First-principles data

Q: What does transition-state theory on r²SCAN+rVV10 give for H2O adsorbed on a full inhibitor layer of butylphosphonic acid (bound by BuPO3H2 → PC4H10O3* + ½ H2; 5.4 per nm²) on clean W(110) (1.48 nm² cell, gas at 10 Pa) (remark: this method missed its lab check on layers' densities and losses)?
A: The log10 of the equilibrium fractional coverage by the intact molecule, ignoring reactions (250 °C) is -10.3.

Task: estimate the LAK on r²SCAN geometries result for an O atom (neighbours Ga at 1.85 Å (which has 4 O), Ga at 1.86 Å (3 O), Zn at 1.89 Å (4 O); 3.05 Å from the defect) at an O vacancy holding one H (charge 0; as H on metal; the missing O was bonded to 2 Ga and 2 Zn; nearest metals Zn at 1.8 Å, Zn at 2.2 Å, Ga at 2.7 Å, Ga at 3.1 Å and Ga at 3.4 Å) in amorphous phase of In-Ga-Zn-O with 1:3:6 cation stoichiometry (remark: not checked against measurements; a learned potential made the glass; this form is never the stable one in HSE06).
Answer: isotropic ¹⁷O hyperfine coupling -86.0 MHz, principal ¹⁷O hyperfine value (smallest in size) -74.0 MHz, principal ¹⁷O hyperfine value (middle in size) -74.0 MHz and principal ¹⁷O hyperfine value (largest in size) -109 MHz

Task: estimate the r²SCAN+rVV10 result for vacancy-compensated Gd-doped ZrO2 in the antipolar Pbca structure, 6.25% Gd on cation sites, 1.56% V_O on O sites (clamped to the polar phase's (001) plane at +1% biaxial strain, in its own lowest orientation, one quasi-random Zr30Gd2O63 cell).
Answer: mean Bader charge of Gd 2.19 e, mean Bader charge of Zr 2.69 e and mean Bader charge of O -1.35 e

Q: What does r²SCAN on r²SCAN+rVV10 geometries give for a Cl atom (bonded to 3 Y of the surface) of reacted MoO2Cl2 (split into ClMoO2 (on O and Y) and Cl (on Y)) on pristine bixbyite-type Y2O3(111) (coverage 0.52 per nm²) (remark: other products may be lower)?
A: The Bader charge of Cl (ground state) is -0.81 e, the Bader charge of Cl (with the core hole, counting its charge) is 0.00 e and the adsorbate's gain of Bader electrons with the core hole (which overstates the charge transfer) is 0.16.

Task: estimate the r²SCAN+rVV10//rev-vdW-DF2 result for the elementary step CH3CCHCCH* → CH2CCHCCH* + H* at the Al/Ir-terminated (110) surface of IrAl (remark: the same calculation in rev-vdW-DF2 missed its lab check).
Answer: activation barrier from the adsorbed reactant 0.93 eV

Task: estimate the r²SCAN result for a defect pair of substitutional Sb and an interstitial C atom (Sb_Si–C_i) in silicon-I (charge -1, Cs symmetry, local vibrational mode: the 2nd highest of 3).
Answer: harmonic wavenumber 851 cm-1, harmonic wavenumber (64-site cell, one k-point) 840 cm-1, harmonic wavenumber (¹³C in place of ¹²C at the defect's C) 826 cm-1 and harmonic wavenumber (³⁰Si in place of ²⁸Si at a Si 1.79 Å from the defect's C) 847 cm-1

Q: What does ωB97M-V//r²SCAN+rVV10 give for the reaction [C6H5S]* + HfCl4 → Cl* + [C6H5S]HfCl3 at a full inhibitor layer of benzenethiol (bound by PhSH + OH* → C6H5S* + H2O; 4.2 per nm²), less one molecule per cell, on amorphous HfO2 with 6.7 OH per nm² (1.19 nm² cell) (remark: not checked against measurements; from a constrained structure, not a true saddle; one patch of a glass that a learned potential made; the products lie above the transition state)?
A: The transition-state energy (relative to the separated reactants) is -0.79 eV.

Task: estimate the r²SCAN+rVV10 result for a free-standing (001) slab of polar orthorhombic (Pca21) Hf0.5Zr0.5O2 with 6 cation layers (polar axis c, Hf and Zr in alternate planes, 1×2 cell, with 2 × (OH⁻ added on the positive face and H⁺ added on the negative face), doped with 2 N for O and 1 O vacancy per 53 Å² cell, dopants in the outermost cation layer at the polarization's negative face) (remark: not checked against measurements; includes a lasting rearrangement of the host).
Answer: shortest distance from N to O vacancy 4.09 Å, shortest distance from N to N 3.31 Å, shortest distance from O vacancy to N 2.37 Å and mean change in the bond vectors far from the dopants 0.01 Å

Task: estimate the RPBE//r²SCAN+rVV10 result for the etch step HCl(g) → Cl (on 3 In) + H (on 1 O) (HCl splitting its H-Cl bond, starting over In and O) on fluorinated (111) surface of bixbyite In2O3 bearing 3.4 bridging fluorine atoms per square nanometer (1.78 nm² cell) (remark: not checked against measurements).
Answer: adsorption energy before reaction (negative if bound) -0.04 eV and reaction energy (from the separated reactants to the product) -0.94 eV

Q: What does transition-state theory on r²SCAN+rVV10 give for the reaction O-H* + AsH3 → O-AsH2* + H2 on a-Al2O3 with a surface OH coverage of 7.2 per nm² (1.11 nm² cell, gas at 10 Pa) (remark: this method missed its lab check on sticking probabilities; a lower path may exist; one patch of a glass that a learned potential made; the slab has a lower form)?
A: The Arrhenius activation energy of the reaction from the adsorbed state (250 °C) is 1.82 eV, the log10 of the prefactor of the reaction from the adsorbed state in s⁻¹ (250 °C) is 11.1, the log10 of the rate constant of the reaction from the adsorbed state in s⁻¹ (250 °C) is -6.4 and the log10 of the reaction probability per collision (250 °C) is -18.7.

Task: estimate the HISS result for near-interfacial V_O in an amorphous Al2O3/InGa3Zn2O8 bilayer, both layers amorphous (2.6 Å into the amorphous InGa3Zn2O8 from interface 1, total charge +1, reaction: H in the O vacancy → the vacancy + H on a nearby anion) (remark: one path at one site in one model; the products have a lower arrangement; not checked against measurements).
Answer: reverse barrier 0.94 eV and reaction energy (final less initial state) 0.22 eV

Q: What does r²SCAN + spin-orbit coupling + a Boltzmann size-effect model give for tetragonal iridium oxide (IrO2) (P4_2/mnm) (averaged over orientations, single crystal with fully diffuse surfaces) (remark: not checked against measurements; its bulk resistivity comes from a calculation that missed its lab check)?
A: The square-wire resistivity at 295 K (5 nm wide) is 43.1 μΩ cm, the square-wire resistivity at 295 K (10 nm wide) is 28.3 μΩ cm, the square-wire resistivity at 295 K (20 nm wide) is 20.7 μΩ cm and the square-wire resistivity at 295 K (50 nm wide) is 16.3 μΩ cm.

Q: What does dielectric-dependent range-separated hybrid r²SCAN give for Co_Pt defect in a free-standing 1T-PtS2 monolayer (remark: such values missed their lab check)?
A: The transition level above valence band (0/-1) is 1.48 eV, the transition level below conduction band (0/-1) is 1.69 eV and the transition level relative to the vacuum level (0/-1) is -5.79 eV.

Task: estimate the PBEsol on HSE06 geometries result for Cu on Si's site in 4H-SiC (P63mc) (4H polytype, charge -2, spin 1/2, on the hexagonal site of Si, about Cs symmetry, nucleus: C with 4 Si at 1.88 to 1.91 Å, 4.75 Å from the atom with the most spin, mean of 2 alike).
Answer: isotropic ¹³C hyperfine coupling a 8.69 MHz, axial ¹³C hyperfine coupling b (A∥ = a + 2b) 5.00 MHz and net spin on the atom (in its Voronoi cell) 0.043 electrons

Q: What does r²SCAN give for Ta-site Li in amorphous Ta50Si20N30 (mean over sites) (remark: not checked against measurements; a learned potential made the glass)?
A: The substitution energy (against bulk Li and bulk Ta) is 0.56 eV.

Task: estimate the r²SCAN+rVV10 with HSE06 band edges result for P on Ge's site in alpha-GeSe (Pnma) (with the pure elements as reservoirs) (remark: not checked against measurements).
Answer: formation energy with Fermi level in mid gap 1.13 eV and most stable charge with Fermi level in mid gap 1 e

Task: estimate the scalar-relativistic MP2 result for a free pair of neutral beryllium and sodium atoms (lowest electronic state found, relative to the separate atoms) (remark: not checked against measurements).
Answer: interaction energy (1.2 Å apart) 8.964 eV, interaction energy (1.3 Å apart) 7.068 eV, interaction energy (1.4 Å apart) 5.640 eV, interaction energy (1.5 Å apart) 4.503 eV, interaction energy (1.6 Å apart) 3.573 eV and interaction energy (1.8 Å apart) 2.201 eV

Task: estimate the ωB97M-V with measured sublimation enthalpies result for the reaction Ir(acac)3(g) + 9 NH3(g) → Ir(s) + 9 HCN(g) + 6 CO(g) + 39/2 H2(g) (acac: acetylacetonate) (remark: this method missed its lab check).
Answer: reaction enthalpy at 298 K 22.37 eV

Task: estimate the transition-state theory with Eckart tunneling on ωB97M-V//ωB97X-D3(BJ) result for the gas-phase silylation Al(CH3CH(CH3)O)(CH3)2 + Si2H6 → Al(CH3CH(CH3)O)(SiH3)(CH3) + SiH3CH3 (remark: not checked against measurements).
Answer: log10 of the rate constant in cm³ molecule⁻¹ s⁻¹ (100 °C, high-pressure limit) -37.1, log10 of the rate constant in cm³ molecule⁻¹ s⁻¹ (200 °C, high-pressure limit) -32.7, log10 of the rate constant in cm³ molecule⁻¹ s⁻¹ (300 °C, high-pressure limit) -29.8 and log10 of the rate constant in cm³ molecule⁻¹ s⁻¹ (400 °C, high-pressure limit) -27.7

Q: What does r²SCAN + a Boltzmann size-effect model give for D022 Al3Ti (I4/mmm) (averaged over orientations, single crystal with fully diffuse surfaces, D022 structure) (remark: not checked against measurements; its bulk resistivity comes from a calculation that missed its lab check)?
A: The square-wire resistivity at 295 K (5 nm wide) is 36.9 μΩ cm, the square-wire resistivity at 295 K (10 nm wide) is 23.1 μΩ cm, the square-wire resistivity at 295 K (20 nm wide) is 16.1 μΩ cm and the square-wire resistivity at 295 K (50 nm wide) is 11.9 μΩ cm.

Q: What does RPBE//r²SCAN+rVV10 give for the reaction Ru(tmm)(CO)3 → Ru(tmm)(CO)2* + CO* (Ru(tmm)(CO)3 = tricarbonyl(trimethylenemethane)ruthenium) on bare Co(0001) (0.84 nm² cell) (remark: r2SCAN+rVV10 missed its lab check on barriers; the adsorbed molecule has a nearly broken bond)?
A: The activation barrier (from the adsorbed state) is 0.39 eV.

Q: What does LAK on r²SCAN geometries give for an O atom (bonded to 2 In and 2 Zn; 3.42 Å from the defect) at an O vacancy holding one H (charge -1; as H on metal; the missing O was bonded to 2 In and 2 Zn; nearest metals In at 1.6 Å, In at 1.9 Å, In at 2.5 Å, Zn at 2.5 Å and Zn at 2.8 Å) in amorphous phase of In-Ga-Zn-O with 5:1:6 cation stoichiometry (remark: such values missed their lab check; a learned potential made the glass; it may ionize in a larger cell; metals trap two of the electrons, and in HSE06 such forms are almost never as stable as charge +1; includes a lasting rearrangement of the glass)?
A: The quadrupole coupling C_Q of ¹⁷O is 3.58 MHz.

Task: estimate the rev-vdW-DF2//r²SCAN+rVV10 result for the reaction O(surface) + 2 HF(g) → 2 F(surface) + H2O(g) on reconstruction of the F-bearing fluorinated (10-10) face of hexagonal wurtzite ZnO, with 0.7 O removed per nm² and 2 F put in place of each (1.34 nm² cell) (remark: not checked against measurements; a rebuilt layer, which a real surface needn't reach).
Answer: mean reaction energy (from zero up to this coverage) -1.22 eV

Q: What does PBE0-D3(BJ)/SMD//B3LYP-D4 with no outer waters give for the aqueous conversion of C6H8NO6⁻ (singlet, protonated at amine N and carboxyl O) to C6H8NO6⁻ (singlet, closed by a hydrogen bond from an acidic OH to another of its oxygens, protonated at amine N and carboxyl O) (ligand, in any protonation state: nitrilotriacetate) (remark: not checked against measurements)?
A: The standard Gibbs energy change at 25 °C is -0.4 kJ/mol.

Task: estimate the LDA on r²SCAN+rVV10 geometries result for the Fe_Ti–V_O defect complex at the 180° (100) domain wall in tetragonal PbTiO3 (with a and b clamped to SrTiO3, charge +1, defect at (0.5, 0.5, 0.5) and (0.5, 0, 0.5) of the non-polar parent's cell, one defect per 65 Å² of wall) (remark: not checked against measurements; uncorrected for its images' field, which can attract the wall).
Answer: binding energy to the wall (positive if they attract) 0.284 eV and size of its energy difference between the two domains 0.004 eV

Task: estimate the RPBE//rev-vdW-DF2 result for CH3CH2CH2* dissociation to CH3CH2CH* + H* on Ni-terminated δ-Ni2Si(100) (cell axes ordered b < a < c).
Answer: activation barrier from the adsorbed reactant 0.75 eV

Q: What does ωB97M-V/SMD//B3LYP-D4 give for neutral Si–Ge bond hydrolysis in SiF3–GeH3 (SiGe cluster model) in water (3 further explicit waters, in pure water, associative path) (remark: this method missed its lab check; the change with temperature is unreliable; ωB97M-V's barriers for Ge and SiGe are far above those from measured etch rates)?
A: The Gibbs energy barrier at 80 °C (largest rise from the reactants or any minimum reached first) is 84.7 kJ/mol, the log10 of the Eyring rate per bond in s⁻¹ (80 °C, in pure water) is 0.3, the Gibbs energy barrier at 160 °C (largest rise from the reactants or any minimum reached first) is 97.2 kJ/mol and the log10 of the Eyring rate per bond in s⁻¹ (160 °C, in pure water) is 1.2.

Q: What does rev-vdW-DF2 give for the fragmentation of adsorbed Si3H8 into adsorbed SiH3SiHSiH3 and one hydrogen adatom on the Si-terminated (112) face of tetragonal MoSi2 with silicon predeposited at an areal density of 16.9 atoms/nm² (1.24 nm² cell) (remark: the layer has a lower arrangement that the search missed; the surface itself rearranges; counts from the reactant's rearranged layer)?
A: The Si-H distance in the transition state (breaking bond) is 1.65 Å, the magnitude of the transition state's imaginary frequency (rigid slab) is 36 cm-1, the net Bader charge on the adsorbate in the transition state is -0.30 e and the zero-point correction to the forward barrier is -0.06 eV.

Q: What does rev-vdW-DF2//r²SCAN+rVV10 give for the reaction Ru(tmm)(CO)3 → Ru(tmm)(CO)2* + CO (Ru(tmm)(CO)3 = tricarbonyl(trimethylenemethane)ruthenium) on a-Ta2O5 with a surface OH coverage of 4.7 per nm² (1.27 nm² cell) (remark: not checked against measurements; one patch of a glass that a learned potential made; the slab has a lower form)?
A: The reaction energy (from the separated reactants to the adsorbed products) is 0.37 eV, the reaction energy (from the separated reactants to the separated products) is 0.61 eV and the desorption energy of the gaseous product is 0.23 eV.

Q: What does r²SCAN-D4/SMD//B3LYP-D4 give for the H2O + SiF2(OH)(OSiH3) reaction yielding SiH3(OH) + SiF2(OH)2 in water (undissociated molecules at 1 mol/L in pure water, no explicit solvent) (remark: checked against only a few measurements)?
A: The Gibbs energy of reaction at 25 °C is 0.1 kJ/mol.

Task: estimate the r²SCAN ΔSCF result for a defect pair of a B dopant on an Al site and a native N interstitial (B_Al–N_i) in wurtzite aluminum nitride (P6_3mc) (charge +3, atom: B with 3 N at 1.45 to 1.48 Å, part of the defect) (remark: such values missed their lab check, which had only other elements).
Answer: core-level B 1s binding-energy shift (relative to B on Al's site at charge 0) 1.70 eV, initial-state part of the B 1s shift (relative to B on Al's site at charge 0) 1.45 eV and final-state (screening) part of the B 1s shift (relative to B on Al's site at charge 0) 0.25 eV

Q: What does ωB97M-V//ωB97X-D3(BJ) give for the gas-phase dissociation Co(CO)2(NO)(NCMe)⁻ → Co(CO)2(NCMe) + NO⁻ (NCMe: acetonitrile) (remark: not checked against measurements; spin-contaminated; the ion is at best metastable)?
A: The dissociation energy at 0 K is 1.71 eV.